1. Ba2CoOsO6 (space group Fm-3m, No. 225): SevenNet-0 (machine-learned potential) minimum optical phonon frequency ω_min at the Γ point (imaginary modes negative) 96.29 cm⁻¹
2. Ba3La6CoCu2 (space group P-31m), P-31m order with 67% unlike pairs: HSEsol density of states within about 0.4 eV of the Fermi energy 1.302 states/eV per atom
3. Y3Ga7 (space group Cmmm, No. 65): DFT-PBEsol E_form -0.58 eV/atom
4. Pb5SnS3Te3 (space group P3m1): B3LYP computed min. direct gap 1.180 eV